DFT results

Compound  Case  Functional  Remark  Result
a-Al2O3 (7.2 OH/nm²)  full inhibitor layer of chlorotrimethylsilane (bound by SiMe3Cl + H* → SiC3H9* + HCl), inhibitor coverage 2.7 nm⁻² (molecules), 1.11 nm² cell  r2SCAN+rVV10  one patch of a glass that a learned potential made; the slab has a lower form  E_HOMO − E_vac of the slab -6.35 eV; vacuum-referenced conduction band minimum (CBM) of the slab -2.04 eV
α-cristobalite SiO2(101) with 4.9 single silanols per nm²  recoil ejection of H from the surface, 7.426 eV primary knock-on atom H in the topmost position, 1 H–O bond to the slab, directed along the normal toward vacuum, 1.63 nm² cell, 0 K, one simulation  r2SCAN molecular dynamics  -  upward displacement of the H atom at 1.46 fs 0.54 Å; upward displacement of the H atom at 3.12 fs 1.05 Å; upward displacement of the H atom at 5.22 fs 1.51 Å; upward displacement of the H atom at 9.16 fs 2.02 Å; upward displacement of the H atom at 14.97 fs 2.50 Å
orthorhombic Mo2NiB2  c > b > a  r2SCAN + Boltzmann transport with electron-phonon scattering  this method missed its lab check  phonon-limited electrical resistivity along a at 295 K 25.0 micro-ohm cm; b-axis phonon-limited resistivity at 295 K 21.4 micro-ohm cm; electron-phonon resistivity at 295 K along [001] 25.0 micro-ohm cm; phonon-limited electrical resistivity at 295 K from the direction-averaged conductivity 23.7 micro-ohm cm; phonon-limited electron mean free path at 295 K, calculated as ρλ divided by the phonon-limited resistivity 7.16 nm
the gas-phase dissociative ionization e⁻ + SiMe(OEt)3 → Si(OEt)3⁺ + CH3 + 2 e⁻  -  B2GP-PLYP-D3(BJ)//ωB97X-D3(BJ)  not checked against measurements  reaction threshold energy from thermochemistry at 0 K 9.76 eV
an adlayer of (CH3)3CN on Mo(110)  1.12 nm² cell  rev-vdW-DF2  -  work function of the adsorbate-covered surface at 0.9 per nm² 4.29 eV; mean net charge per adsorbate from Bader analysis, coverage 0.9 per nm² -0.92 e; work function of the adsorbate-covered surface at 1.8 per nm² 3.87 eV; mean net charge per adsorbate from Bader analysis, coverage 1.8 per nm² -0.95 e; work function of the adsorbate-covered surface at 2.7 per nm² 3.67 eV; mean net charge per adsorbate from Bader analysis, coverage 2.7 per nm² -0.95 e
a-InGaZnO4 (6.9 OH/nm²)  surface Ga atom (bonded to 4 O, and to N of the adsorbate; 0.8 Å below the adsorbate-free surface's top heavy atom) beside reacted Sn(NMe2)4 (turned into C8H25N4Sn (with H from the slab, on Ga and O)), surface concentration Γ = 0.86 nm⁻²  PBEsol ΔSCF on r2SCAN+rVV10 geometries  its lab check passed, but had no case like this; one small patch, and a learned potential made the glass; the surface is metastable, as it has a lower form; other products may be lower  XPS chemical shift of Ga 2p3/2 from the substrate component 0.35 eV
the gas-phase silylation Ni(acac)2 + Si2H6 → Ni(SiH3)(acac) + SiH3OC(CH3)(CHC(CH3)(O))  acac: acetylacetonate  PW6B95-D3(BJ)//ωB97X-D3(BJ)  not checked against measurements; the saddle lies below the separated products; a ground state's spin is unsure  enthalpic barrier at 298 K from infinitely separated reactants along the triplet reaction path 80.0 kJ mol⁻¹
gaseous GaH2(NHtBu)  name: (tert-butylamido)dihydridogallium  ωB97M-V//ωB97X-D3(BJ)  -  change in cation energy upon geometry optimization from the neutral structure -0.47 eV
P at the (11-24)[1-100] symmetric tilt grain boundary in hcp Ru  1.55 solute atoms per nm²  DFT-r2SCAN  this method missed its lab check  impurity segregation energy at its preferred segregation site, relative to its preferred site in bulk ruthenium (negative if bound) -2.22 eV
Si(001)-(2×1) with spectator H adatoms and a single As atom buried directly below the reaction site  reaction Cl* + H* → HCl(g) (recombinative desorption) at the two atoms of one dimer (Si-Cl and Si-H), lateral cell area of 2.36 nm²  RPBE//r2SCAN+rVV10  r2SCAN+rVV10 missed its lab check on barriers  Ea 1.93 eV; barrier for the back reaction of the adsorbed products 0.24 eV
C substituting for Si at the (113) twin boundary in C54 TiSi2  substituting for Si 0.7 Å from the boundary plane, one solute atom per 0.72 nm², with a the shortest axis and c the longest  DFT-r2SCAN  not checked against measurements; the solute relaxes over 1 Å off that site  segregation energy from substitutional solution in the TiSi2 bulk (negative when the solute is bound) -1.50 eV
GaN  vacancy on the Ga sublattice, net spin moment: 0 μB for charge +1, 1 μB for charge 0, metastable defect configuration for charge 0  DD-r2SCAN  the spin is unsure; may be a broken-symmetry spin state; such values missed their lab check  photoluminescence linewidth at 0 K for recombination of a conduction-band electron with the defect in charge state +1 0.32 eV
a parallel bilayer of InSe sliding from AbbA BccB to AbbA CaaC stacking  under a vertical pressure of 1 GPa, sites lettered from the bottom, anions in capitals  rev-vdW-DF2  not checked against measurements  lattice parameter fixed to that of the isolated monolayer 4.035 Å; change in the electrostatic potential jump, upper minus lower vacuum 23.9 mV; half the magnitude of the change in 2D out-of-plane polarization on switching 0.106 pC/m; single-layer 2D elastic constant C11 51.9 N/m; single-layer 2D elastic constant C12 13.9 N/m
AbA CaC AbA configuration of a WS2/MoS2/WS2 heterostack (bottom → top)  registry given bottom first, anions in caps, strained to a shared lattice constant a  DFT (LDA)  not checked against measurements  vertical distance between the adjacent surface atomic planes of layers 1 and 2, counted from the bottom 2.923 Å; vertical distance between the adjacent surface atomic planes of layers 2 and 3, counted from the bottom 2.923 Å
gaseous MoH2(EtCp)2  10 Pa in 100 Pa of N2  unimolecular rate theory on ωB97M(2)//PBE0-D3(BJ)  the same calculation in ωB97M-V missed its lab check on main-group rates; the fastest channel needs a change of spin, so may be far slower  log k upper limit (base 10, k in s⁻¹) for total one-step unimolecular decomposition at 100 °C -1.3; log k upper limit (base 10, k in s⁻¹) for total one-step unimolecular decomposition at 200 °C 2.7; log k upper limit (base 10, k in s⁻¹) for total one-step unimolecular decomposition at 300 °C 5.3; log k upper limit (base 10, k in s⁻¹) for total one-step unimolecular decomposition at 400 °C 6.6; lower bound on the temperature at which the total one-step unimolecular decomposition rate reaches 0.01 s⁻¹ 85 °C
vacant O site in a stack of (010)-oriented monoclinic HfO2 between TiN(001) contacts with 3.7×10¹⁴ more O atoms per cm²  distance to the outermost electrode plane 9.6 Å, interface 1, in HfO2 (monoclinic), coordination 4 Hf, sheet density 9.4×10¹³ cm⁻²  DFT-r2SCAN  one site in one model; another charge is nearly as low  defect charge state with EF aligned to the electrode Fermi level 1 e; defect-to-electrode electron transfer (Bader charge analysis) 0.57; smallest Hf-Hf separation across the vacancy 3.53 Å